We ran r2SCAN on BaNb3O7N (Cm) and found that its mean Ba Bader volume is 26.1 Å^3, its mean Nb Bader volume is 9.8 Å^3, its mean O Bader volume is 14.9 Å^3 and its mean N Bader volume is 18.8 Å^3.
We ran r2SCAN on AlFe2Mn (P4/mmm) and found that its mean Fe Bader volume is 13.8 Å^3, its mean Mn Bader volume is 13.9 Å^3 and its mean Al Bader volume is 9.0 Å^3.
We ran r2SCAN+U on CrO4Ti (P2/c) and found that its mean Cr Bader volume is 6.8 Å^3, its mean Ti Bader volume is 6.8 Å^3 and its mean O Bader volume is 11.3 Å^3.
We ran r2SCAN on Sc4C7 (P21/c) and found that its mean Sc Bader volume is 9.6 Å^3 and its mean C Bader volume is 13.1 Å^3.
We ran r2SCAN on V3AsN (Cmcm) and found that its mean V Bader volume is 10.1 Å^3, its mean As Bader volume is 20.4 Å^3 and its mean N Bader volume is 9.8 Å^3.
When F6Ga2Si (Fm-3m) is calculated with r2SCAN, the mean Ga Bader volume is 21.2 Å^3, the mean Si Bader volume is 2.3 Å^3 and the mean F Bader volume is 14.2 Å^3.
When CoTa4Te4 (Pbam) is calculated with r2SCAN+rVV10, the mean Co Bader volume is 13.1 Å^3, the mean Ta Bader volume is 15.4 Å^3 and the mean Te Bader volume is 39.4 Å^3.
When Cs3F6Tl (I4/mmm) is calculated with r2SCAN, the mean Cs Bader volume is 38.8 Å^3, the mean Tl Bader volume is 15.3 Å^3 and the mean F Bader volume is 18.0 Å^3.
We ran r2SCAN+rVV10 on CuLaSe3Sn (Cmcm) and found that its mean La Bader volume is 21.4 Å^3, its mean Cu Bader volume is 14.7 Å^3, its mean Sn Bader volume is 24.1 Å^3 and its mean Se Bader volume is 30.6 Å^3.
We ran r2SCAN on Au8MnZn2 (C2/m) and found that its mean Mn Bader volume is 11.1 Å^3, its mean Au Bader volume is 18.8 Å^3 and its mean Zn Bader volume is 11.2 Å^3.
We ran r2SCAN on C2Zr3 (R-3m) and found that its mean Zr Bader volume is 16.3 Å^3 and its mean C Bader volume is 14.9 Å^3.
We ran r2SCAN on AlIrRh6 (P4/mmm) and found that its mean Rh Bader volume is 14.9 Å^3, its mean Ir Bader volume is 15.0 Å^3 and its mean Al Bader volume is 5.7 Å^3.
We ran r2SCAN on MgOs3B4 (Cmcm) and found that its mean Mg Bader volume is 5.1 Å^3, its mean Os Bader volume is 16.3 Å^3 and its mean B Bader volume is 7.5 Å^3.
When CuOsF6 (P-1) is calculated with r2SCAN+U, the mean Cu Bader volume is 9.4 Å^3, the mean Os Bader volume is 11.5 Å^3 and the mean F Bader volume is 13.3 Å^3.
When Fe5Ta4Ti (P4/mmm) is calculated with r2SCAN, the mean Ti Bader volume is 10.1 Å^3, the mean Ta Bader volume is 14.6 Å^3 and the mean Fe Bader volume is 14.6 Å^3.
We ran r2SCAN+rVV10 on GeSb2Te4 (R3m) and found that its mean Ge Bader volume is 21.7 Å^3, its mean Sb Bader volume is 25.7 Å^3 and its mean Te Bader volume is 36.2 Å^3.
We ran r2SCAN+rVV10 on CaInP (Pnma) and found that its mean Ca Bader volume is 14.5 Å^3, its mean In Bader volume is 29.9 Å^3 and its mean P Bader volume is 31.4 Å^3.
We ran r2SCAN on Au3InSn3 (R-3) and found that its mean Au Bader volume is 27.2 Å^3, its mean In Bader volume is 19.8 Å^3 and its mean Sn Bader volume is 24.5 Å^3.
We ran r2SCAN+U+rVV10 on Cl6Cs2GaTi (Immm) and found that its mean Cs Bader volume is 38.0 Å^3, its mean Ga Bader volume is 20.1 Å^3, its mean Ti Bader volume is 9.5 Å^3 and its mean Cl Bader volume is 31.2 Å^3.
We ran r2SCAN on MgIn5S8 (F-43m) and found that its mean Mg Bader volume is 6.8 Å^3, its mean In Bader volume is 16.7 Å^3 and its mean S Bader volume is 29.3 Å^3.
We ran r2SCAN+U+rVV10 on Cu2MnI4 (P-42m) and found that its mean Cu Bader volume is 16.7 Å^3, its mean Mn Bader volume is 16.3 Å^3 and its mean I Bader volume is 42.6 Å^3.
When CuGdRaTe3 (Cmcm) is calculated with r2SCAN+rVV10, the mean Ra Bader volume is 32.0 Å^3, the mean Gd Bader volume is 18.4 Å^3, the mean Cu Bader volume is 16.5 Å^3 and the mean Te Bader volume is 42.2 Å^3.
We ran r2SCAN+rVV10 on C15H7F3N2OS (P-1) and found that its mean C Bader volume is 10.0 Å^3, its mean H Bader volume is 6.2 Å^3, its mean O Bader volume is 14.0 Å^3, its mean N Bader volume is 22.2 Å^3, its mean S Bader volume is 25.6 Å^3 and its mean F Bader volume is 15.5 Å^3.
When Cd2Cs (Imma) is calculated with r2SCAN, the mean Cs Bader volume is 39.3 Å^3 and the mean Cd Bader volume is 36.0 Å^3.